DFT results

crystal; symmetry; case; theory; remark; result
rhombohedral AgCu6; R-3; -; PET-MAD-S 1.6 (machine-learned potential); -; "shear modulus (Hill average) 42.38 GPa; Young's modulus (Hill average) 114.3 GPa; elastic constant C11 201.4 GPa; elastic constant C12 98.34 GPa; elastic constant C13 80.00 GPa; elastic constant C33 217.4 GPa"
beta-ZrMo2O8; -; tungsten-on-molybdenum substitution (W_Mo), site fraction 1/8; HSE06; doubtful: the cell isn't fully relaxed; substitution energy -0.73 eV
tetragonal CaCu2AlS4; I-42m; neutral sulfur-on-aluminum antisite (S_Al), vs. pure elements, 32 atoms/cell; vdW-DF3-opt2; doubtful: it includes the strain energy of another functional's geometry; defect formation energy 4.31 eV
tetragonal Ba2UCuO6; I4/m; (100) face, 8.5 Å slab; PBEsol; -; ionization energy 4.44 eV
Ni5AlSe2; I4/mmm; sheet, 2 layers; r²SCAN+rVV10; -; cleavage energy 0.43 J/m2
orthorhombic Nb3V5; Cmmm; (100) face, 7.8 Å slab; HSE06; -; work function 3.66 eV
rhombohedral InAlPSb; R3m; (11-20) face, 6.3 Å slab; LDA; doubtful: it includes the strain energy of another functional's geometry; surface energy 0.56 J/m2
wurtzite BP; -; manganese-on-boron substitution (Mn_B), site fraction 1/36; PBEsol+DMFT; -; "largest lasting moment of a d shell in the paramagnet 3.816 μB; largest instantaneous moment of a d shell 3.979 μB"